Computed values

Calculations on S<sub>2</sub>Te<sub>4</sub>W<sub>3</sub> in P1 with r2SCAN+rVV10 yield a formation energy per atom of -0.4 eV atom⁻¹.